## AgZn$_{2}$AlSe$_{4}$ [Pm]
PET-OMat-S (machine-learned potential) results
V/N: 24.7 Å³/atom

## LaY$_{3}$Zn$_{3}$Ga [R-3m], R-3m ordering, 50% unlike pairs
BEEF-vdW results
mean density of states in a window of roughly ±0.4 eV centred on E$_{F}$: 0.873 states/eV per atom